Computed values

[r²SCAN+D3(BJ)-ATM] Ag2Zn8Ga (C2/m, #12), (100) surface, slab thickness = 20.1 Å: surface energy σ = 1.28 J/m²
[TPSS] Li2SrSe2 (P-3m1), (11-20) surface, 8.6 Å film (remark: doubtful: it includes the strain energy of another functional's geometry): surface energy σ = 0.54 J/m²
[r2SCAN meta-GGA] Sc5GaTe4 (I4/m), (100) surface, 9.1 Å film: surface energy σ = 0.87 J/m²
[HISS] Ba2CN2I2 (C2/m, #12), (010) surface, slab thickness = 4.7 Å (remark: doubtful: it includes the strain energy of another functional's geometry): surface energy σ = 0.22 J/m²
[r²SCAN+SOC] Y3AuZn2 (P-3m1, #164), (10-10) surface, slab thickness = 13.0 Å: surface energy σ = 1.25 J/m²
[PET-MAD-S 1.6 (machine-learned potential)] alpha-FeSi2, (001) surface, slab thickness = 20.4 Å: surface energy σ = 1.93 J/m²
[TPSS] CsKPdH2 (I4mm), (110) surface, 12.0 Å film (remark: doubtful: it includes the strain energy of another functional's geometry): surface energy σ = 0.13 J/m²
[r2SCAN meta-GGA] Ta4NbIr5 (P4/mmm, #123), (110) surface, slab thickness = 8.1 Å: surface energy σ = 3.09 J/m²
[WC] L21 ZrPd2In, (110) surface, slab thickness = 9.2 Å (remark: doubtful: it includes the strain energy of another functional's geometry): surface energy σ = 1.51 J/m²
[DFT (PBEsol)] Ta2Nb5 (I4/mmm, #139), (110) surface, slab thickness = 4.6 Å: surface energy σ = 2.42 J/m²
[r2SCAN meta-GGA] Ti2PdCu2 (P4/nmm), (110) surface, 9.0 Å film: surface energy σ = 1.83 J/m²
[r²SCAN+rVV10] VCr (Cmmm), (010) surface, 4.1 Å film (remark: doubtful: it includes the strain energy of another functional's geometry): surface energy σ = 3.32 J/m²
[r2SCAN meta-GGA] SrMgNiGa (R3m), (11-20) surface, 4.2 Å film: surface energy σ = 0.87 J/m²
[DFT-LDA] YScAu2Ga2 (P-3m1, #164), (11-20) surface, slab thickness = 8.8 Å (remark: doubtful: it includes the strain energy of another functional's geometry): surface energy σ = 1.71 J/m²
[r²SCAN+SOC] MgAgSn (F-43m, #216), (110) surface, slab thickness = 18.2 Å (remark: doubtful: it includes the strain energy of another functional's geometry): surface energy σ = 0.84 J/m²
[PET-OMat-S (machine-learned potential)] Sc3Pt2In (P4/mmm), (110) surface, 9.3 Å film: surface energy σ = 1.04 J/m²